Computed values

## non-crystalline SiO₂ with 4.1 surface OH groups per square nanometer, bis(ethylcyclopentadienyl)ruthenium adsorbed on a full inhibitor layer of trimethoxy(phenyl)silane (bound by SiPh(OMe)3 + H* → SiC8H11O2* + CH4O; 2.1 per nm²), 1.45 nm² periodic slab, gas held at 10 Pa
transition-state theory on ωB97M-V//r²SCAN+rVV10 results
remark: not checked against measurements; one patch of a glass that a learned potential made; the slab has a lower form; with estimated vibrations
log10 of the equilibrium site occupancy (fraction of sites) by the intact molecule at 250 °C, neglecting reactions: -6.8

## clean (110) facet of W, tetrakis(dimethylamido)hafnium adsorbed on a full inhibitor layer of (dimethylamino)trimethylsilane (bound by SiMe3(NMe2) → SiC5H14N* + ½ H2; 2.0 per nm²), less one molecule per cell,, 1.48 nm² periodic slab, gas held at 10 Pa
transition-state theory on rev-vdW-DF2//r²SCAN+rVV10 results
remark: not checked against measurements; with estimated vibrations
log10 of the equilibrium site occupancy (fraction of sites) by the intact molecule at 250 °C, neglecting reactions: -1.7

## amorphous Si3N4 with 4.3 NH2 and 4.3 NH per nm², tetrakis(dimethylamido)hafnium adsorbed on a full inhibitor layer of 2,2,6,6-tetramethyl-3,5-heptanedione (enol) (bound by Hthd + NH2* → C11H19O2* + NH3; 1.7 per nm²), less one molecule per cell,, 1.16 nm² cell, gas at 10 Pa
transition-state theory on optB88-vdW//r²SCAN+rVV10 results
remark: not checked against measurements; one patch of a glass that a learned potential made; the reference layer relaxed to a lower form; the slab has a lower form; with estimated vibrations
log10 of the equilibrium site occupancy (fraction of sites) by the intact molecule at 250 °C, neglecting reactions: -3.0